DFT results

hydroxylated monoclinic ZrO₂(-111) with 4.5 bridging OH nm⁻², reaction BuSH → SBu* + H* (by S-H scission; BuSH = butanethiol), in-plane cell area 1.33 nm², pressure of the gas 10 Pa / transition-state theory on HSE06-D3(BJ)//r2SCAN+rVV10 (remark: r2SCAN+rVV10 missed its lab check on sticking probabilities; includes a rearrangement of the surface) / log10 of the rate constant from the adsorbed state in s⁻¹ at 250 °C 11.6
alpha-quartz SiO2 (space group P3221), Ge on Si's site next to interstitial H, charge -1, C1 symmetry, local vibrational mode: the highest of 2, mainly a stretch of O-H / r2SCAN (remark: the structure may be metastable in r2SCAN; rough, as the stretch pulls hard on its neighbours) / ν_harm 3303 cm^-1 / ω_harm (defect H → D) 2411 cm^-1 / harmonic vibrational frequency with ¹⁸O substituted for ¹⁶O at an O site 0.98 Å from the defect H atom 3291 cm^-1
clean m-HfO₂(001), C atom (bonded to H and 2 C; one of 3 alike) of intact adsorbed pyridine, surface coverage 0.95 nm⁻² / r2SCAN on r2SCAN+rVV10 geometries (remark: the surface is metastable, as it has a lower form; a bond of the surface opens) / initial-state Bader charge of C (no core hole) 0.12 e / Bader charge on core-ionised C, counting the hole's positive charge -1.23 e / Bader electrons gained by the adsorbate upon core-hole creation (overestimates the charge transfer) 0.13 / spread of the C 1s initial-state shifts across like atoms (highest minus lowest) 0.32 eV
low-density a-InGaZnO₄ (ρ = 5.24 g/cm³), O atom (bonded to 1 In, 1 Ga and 2 Zn; 2.42 Å from the defect) at an O vacancy holding two H (charge 0; as two H on metals; the missing O was bonded to 2 Ga and 1 Zn; nearest metals Zn at 1.7 Å, Ga at 2.0 Å, Ga at 2.7 Å, Zn at 2.8 Å and Zn at 3.5 Å) / HSE06 on r2SCAN geometries (remark: such values missed their lab check; a learned potential made the glass; includes a lasting rearrangement of the glass) / ¹⁷O NMR quadrupolar coupling parameter C_Q 1.26 MHz
4H-SiC (space group P63mc), C on Si's site next to P on Si's site, 4H polytype, charge +1, on the Si site with 4 C at 1.88 to 1.89 Å, atom: C with 4 C at 1.66 to 1.72 Å, part of the defect / r2SCAN ΔSCF (remark: such values missed their lab check) / C 1s core-level binding energy shift relative to the average over C sites in the perfect crystal 3.90 eV / C 1s BE shift due to initial-state effects, relative to the pristine bulk value averaged over C sites 4.11 eV / final-state relaxation contribution to the C 1s BE shift from the perfect-lattice C site average -0.21 eV
NH occupying one selenium site in suspended monolayer InSe / r2SCAN+rVV10 (remark: not checked against measurements) / formation energy when neutral (from N2 gas, H2 gas and solid Se) 0.68 eV
hydrogenated amorphous silicon nitride (a-SiN:H, 20 at.% H, Si₄₄N₆₂H₂₆ supercell), reaction Si-N + HF → Si-F + H-N of one molecule with one Si-N bond, one Si–N bond (1.78 Å, chosen for a low saddle-point energy), Si under attack 4-fold coordinated by N, leaving N shared by 1 H and 2 Si at 112° and 133° to the bond / rev-vdW-DF2 on r2SCAN+rVV10 geometries (remark: the same calculation in r2SCAN+rVV10 missed its lab check on reaction energies; the glass is a bond-switching model; the attacked bond doesn't fully break) / ΔEr with respect to the isolated gas molecule and the empty glass host (exothermic if < 0) -0.53 eV
germanium, selenium substitutional, q = +1, S = 1/2, n_def = 1 × 10²⁰ cm⁻³, no scattering by free electrons or holes / HSE06 (partly with r2SCAN force constants) + T-matrix and Boltzmann transport (remark: the same calculation in r2SCAN missed its lab check on dopants that give free carriers; leaves out scattering by the defect's spin or reorientation; from a small supercell, whose images affect the defect strongly) / lattice thermal conductivity κL at room temperature for a boundary mean free path of 20 nm 7.08 W/m-K / lattice thermal conductivity κL at room temperature for a boundary mean free path of 100 nm 13.4 W/m-K / lattice thermal conductivity κL at room temperature for a boundary mean free path of 1000 nm 21.7 W/m-K
o-Hf₀.₅Zr₀.₅O₂(100) on a-SiO₂, O vacancy (charge 0; 1.8 Å into the orthorhombic Hf0.5Zr0.5O2 from the interface; nearest its centre are Zr at 1.8 Å, Hf at 2.0 Å and Zr at 2.2 Å) in a stack / PBEsol on HSE06 geometries (remark: atoms' shifts narrowly missed their lab check; one small model of the interface; the alloy is an ordered stand-in) / defect-induced Zr 3d BE shift in the initial-state approximation (one atom, 3.4 Å from the defect center) 0.11 eV / defect-induced Hf 4f BE shift in the initial-state approximation (one atom, 3.4 Å from the defect center) -0.04 eV / defect-induced O 1s BE shift in the initial-state approximation (one atom, 3.6 Å from the defect center) 0.00 eV / defect-induced O 1s BE shift in the initial-state approximation (one atom, 3.7 Å from the defect center) 0.17 eV
electron-impact ion-pair formation from gas-phase PFBr₂ giving PBr₂⁺ and F⁻ / PBE0-D3(BJ)//ωB97X-D3(BJ) (remark: not checked against measurements) / 0 K thermochemical threshold energy 9.98 eV
clean Cu₂O(111), ordered monolayer of the amine C6H7N (R-NH2 → RNH2*, R = phenyl), 4.84 molecules/nm², 3 per cell / optB88-vdW on rev-vdW-DF2 geometries (remark: not checked against measurements; a non-stoichiometric surface may be more stable; not every molecule is bonded to the surface; includes a rearrangement of the surface) / reaction energy per molecule relative to the uncoated surface and gas-phase molecules (negative = favorable) -1.52 eV
ruthenium aluminide (space group Pm-3m), cobalt diffusion by exchange with a vacancy, substitutional on the Ru site, paired with V_Ru / r2SCAN (remark: not checked against measurements; an upper bound; activation energies built on it missed their lab check) / Em (3D) 2.14 eV / energy of the highest solute–vacancy exchange transition state above the lowest-energy solute–vacancy pair 1.82 eV
In-Ga-Zn oxide (amorphous, 5:1:6 metal atomic ratio), Zn atom (bonded to 4 O at 1.94 to 1.99 Å), defect-free, melt-quenched sample 2 / r2SCAN with semicore states (remark: such values missed their lab check; a learned potential made the glass) / C_Q(⁶⁷Zn) 17.9 MHz
isolated neutral Be–Hg diatomic system, lowest electronic state found, head-on collision, vs. center-of-mass energy / scalar-relativistic PBE0 (remark: not checked against measurements) / classical turning point at 1 eV 1.965 Å / classical turning point at 3 eV 1.707 Å / classical turning point at 10 eV 1.395 Å / classical turning point at 30 eV 1.111 Å / classical turning point at 100 eV 0.835 Å / classical turning point at 300 eV 0.607 Å
the gas-phase dissociative electron attachment e⁻ + MoO2Cl → MoO2⁻ + Cl / B2GP-PLYP-D3(BJ)//ωB97X-D3(BJ) (remark: not checked against measurements) / 0 K thermochemical threshold energy 2.75 eV
electron-induced loss of a singly charged chlorine cation from gas-phase CuCl(CO) leaving neutral Cu(CO) and 2 free electrons / ωB97M-V//ωB97X-D3(BJ) (remark: not checked against measurements) / 0 K thermochemical threshold energy 18.05 eV